Calculations on an O atom (bonded to 3 Ga; 3.43 Å from the defect) at an O vacancy (charge +2; the missing O was bonded to 3 Ga; nearest metals Ga at 1.9 Å, Ga at 1.9 Å, Ga at 2.0 Å, Ga at 3.1 Å and Ga at 3.2 Å) in amorphous Ga2O3 with DFT-r2SCAN (remark: such values missed their lab check; a learned potential made the glass) yield a ¹⁷O QCC (C_Q) of 4.26 MHz and a quadrupolar asymmetry parameter η_Q of 0.33.
With r2SCAN with semicore states, we obtain for an O atom (bonded to 3 In and 1 Zn at 1.90 to 2.28 Å) in amorphous 2:1:3 indium-gallium-zinc oxide (melt-quench model no. 3, without defects) (remark: such values missed their lab check; a learned potential made the glass) a ¹⁷O QCC (C_Q) of 1.52 MHz.
Calculations on an O atom (bonded to 3 Ga at 1.87 to 2.11 Å) in amorphous Ga-Zn-O with Ga:Zn = 5:1 (melt-quench model no. 5, without defects) with r2SCAN with semicore states (remark: such values missed their lab check; a learned potential made the glass) yield a ¹⁷O QCC (C_Q) of 3.36 MHz.
With DFT-r2SCAN, we obtain for an O atom (bonded to 3 Ga; 3.35 Å from the defect) at interstitial H (charge -1; as H on metal; nearest metals Zn at 1.6 Å, Ga at 1.8 Å, Ga at 2.6 Å, Ga at 3.2 Å and In at 3.2 Å) in amorphous 1:2:1 indium-gallium-zinc oxide (remark: such values missed their lab check; a learned potential made the glass; usually not the lowest form at this charge; includes a lasting rearrangement of the glass) a ¹⁷O QCC (C_Q) of 4.62 MHz and a quadrupolar asymmetry parameter η_Q of 0.64.
With r2SCAN with semicore states, we obtain for an O atom (bonded to 2 Ga and 2 Zn at 1.88 to 2.16 Å) in amorphous Ga-Zn-O with Ga:Zn = 2:1 (melt-quench model no. 5, without defects) (remark: such values missed their lab check; a learned potential made the glass) a ¹⁷O QCC (C_Q) of 3.63 MHz.
With DFT-r2SCAN, we obtain for an O atom (bonded to 1 In and 2 Ga; 3.55 Å from the defect) at an O vacancy (charge 0; the missing O was bonded to 1 In, 1 Ga and 1 Zn; nearest metals Ga at 1.5 Å, In at 1.8 Å, Zn at 2.5 Å, Ga at 3.3 Å and Ga at 3.5 Å) in amorphous In-Ga-Zn oxide (In:Ga:Zn = 1:4:1) (remark: such values missed their lab check; a learned potential made the glass) a ¹⁷O QCC (C_Q) of 5.01 MHz and a quadrupolar asymmetry parameter η_Q of 0.43.
Calculations on an O atom (bonded to 2 In and 2 Ga; to 3 In and 1 Ga without the defect; 2.98 Å from the defect) at an O vacancy with one H 2.9 Å away (charge -1; as H on metal; the missing O was bonded to 2 In and 2 Ga; the metals nearest to the vacant site are Zn at 0.9 Å, In at 2.2 Å, In at 2.4 Å, Ga at 2.6 Å and Zn at 3.4 Å) in amorphous 2:3:1 indium-gallium-zinc oxide with DFT-r2SCAN (remark: such values missed their lab check; a learned potential made the glass; metals trap two of the electrons, and in HSE06 such forms are almost never as stable as charge +1) yield a ¹⁷O QCC (C_Q) of 2.70 MHz and a quadrupolar asymmetry parameter η_Q of 0.18.
Calculations on an O atom (bonded to 1 Ga and 3 Zn; 3.38 Å from the defect) at an O vacancy (charge 0; the missing O was bonded to 1 Ga and 3 Zn; nearest metals Ga at 1.6 Å, Zn at 1.7 Å, Zn at 1.8 Å, Zn at 2.7 Å and Zn at 3.0 Å) in amorphous 1:3:6 indium-gallium-zinc oxide with LAK on r2SCAN geometries (remark: such values missed their lab check; a learned potential made the glass) yield a ¹⁷O QCC (C_Q) of -2.73 MHz.
Calculations on an O atom (bonded to 3 In and 1 Ga at 1.90 to 2.36 Å) in amorphous 3:2:1 indium-gallium-zinc oxide (melt-quench model no. 4, without defects) with LAK on r2SCAN geometries (remark: such values missed their lab check; a learned potential made the glass) yield a ¹⁷O QCC (C_Q) of -1.89 MHz.
With HSE06 on r2SCAN geometries, we obtain for an O atom (bonded to 1 In and 3 Zn; 2.87 Å from the defect) at an O vacancy holding two H (charge 0; as two H on metals; the missing O was bonded to 2 In and 1 Zn; nearest metals Zn at 1.9 Å, In at 2.2 Å, In at 2.4 Å, Zn at 3.2 Å and In at 3.4 Å) in amorphous In-Zn oxide (In:Zn = 5:1) (remark: such values missed their lab check; a learned potential made the glass; the structure isn't a minimum in HSE06; the sign means little, as η is near 1) a ¹⁷O QCC (C_Q) of -2.58 MHz.
Calculations on an O atom (bonded to 3 In and 1 Zn; 2.75 Å from the defect) at interstitial H (charge +1; as a hydroxyl; nearest metals Zn at 2.3 Å, In at 2.5 Å, In at 2.5 Å, In at 2.7 Å and In at 2.8 Å) in amorphous In-Zn-O with In:Zn = 1:3 with DFT-r2SCAN (remark: such values missed their lab check; a learned potential made the glass) yield a ¹⁷O QCC (C_Q) of -1.90 MHz and a quadrupolar asymmetry parameter η_Q of 0.44.
With LAK on r2SCAN geometries, we obtain for an O atom (bonded to 4 In; 2.93 Å from the defect) at interstitial H (charge +1; as a hydroxyl; nearest metals In at 2.5 Å, In at 2.6 Å, Ga at 2.6 Å, In at 3.0 Å and In at 3.3 Å) in amorphous In-Ga oxide (In:Ga = 2:1) (remark: such values missed their lab check; a learned potential made the glass; the sign means little, as η is near 1) a ¹⁷O QCC (C_Q) of -1.96 MHz.
With HSE06 on r2SCAN geometries, we obtain for an O atom (bonded to 1 In and 2 Ga; 2.38 Å from the defect) at interstitial H (charge -1; as H on metal; nearest metals In at 1.8 Å, Ga at 2.3 Å, Ga at 2.5 Å, In at 3.0 Å and In at 3.1 Å) in amorphous In-Ga oxide (In:Ga = 1:2) (remark: such values missed their lab check; a learned potential made the glass; usually not the lowest form at this charge) a ¹⁷O QCC (C_Q) of 5.31 MHz.
With HSE06 on r2SCAN geometries, we obtain for an O atom (bonded to 1 In and 2 Ga; to 2 In and 2 Ga without the defect; 3.68 Å from the defect) at an O vacancy (charge 0; the missing O was bonded to 2 In and 2 Zn; nearest metals Zn at 1.4 Å, Zn at 1.5 Å, In at 2.4 Å, In at 2.6 Å and Zn at 3.6 Å) in amorphous 3:1:1 indium-gallium-zinc oxide (remark: such values missed their lab check; a learned potential made the glass) a ¹⁷O QCC (C_Q) of 4.86 MHz.
With DFT-r2SCAN, we obtain for an O atom (bonded to 2 In and 1 Ga; 2.50 Å from the defect) at an O vacancy with one H 4.1 Å away (charge -1; as H on metal; the missing O was bonded to 3 In and 1 Ga; the metals nearest to the vacant site are In at 1.6 Å, In at 1.7 Å, In at 2.5 Å, In at 3.3 Å and In at 3.4 Å) in amorphous 4:1:1 indium-gallium-zinc oxide (remark: such values missed their lab check; a learned potential made the glass; it may ionize in a larger cell; metals trap two of the electrons, and in HSE06 such forms are almost never as stable as charge +1) a ¹⁷O QCC (C_Q) of 6.00 MHz and a quadrupolar asymmetry parameter η_Q of 0.48.
Calculations on an O atom (bonded to 1 In, 1 Ga and 1 Zn; to 1 In, 1 Ga and 2 Zn without the defect; 3.33 Å from the defect) at interstitial H (charge -1; as H on metal; nearest metals Zn at 1.6 Å, Ga at 1.8 Å, Zn at 2.9 Å, Ga at 3.0 Å and Ga at 3.3 Å) in amorphous 1:1:2 indium-gallium-zinc oxide with LAK on r2SCAN geometries (remark: such values missed their lab check; a learned potential made the glass; usually not the lowest form at this charge; includes a lasting rearrangement of the glass) yield a ¹⁷O QCC (C_Q) of 4.13 MHz.